Calculations on monoclinic Pt3PdGe4 (Pm) with RPBE yield a N(E) within ~0.2 eV of EF of 0.259 states/eV per atom. Calculations on orthorhombic Hf3MoN2 (Amm2) (under uniaxial strain of +3.6% in the [001] direction) with PET-OMat-S (machine-learned potential) yield a total energy per atom referenced to zero strain of 14.54 meV atom⁻¹ and a uniaxial stress σ (positive in tension) of 7.760 GPa.